Computed values

- ordered Mg0.75Zn0.25O (space group Pm-3m), -0.8% biaxial strain in the (001) plane: rigid-ion Morse (force field) volume per atom 9.3 Å³/atom
- LaScNiO4 (space group I4mm): LAK N(E) within ~0.2 eV of EF 0.103 states/eV per atom, spin polarisation near the Fermi level -19.07 %, largest single-site spin moment (m_max) 1.597 Bohr magnetons
- dinickel germanide (Ni2Ge) (space group P6_3/mmc), at 6 GPa: vdW-DF volume per atom 12.2 Å³/atom
- RuZrN2 (space group P-3m1): SevenNet-l3i5 (machine-learned potential) ΔHf -0.40 eV per atom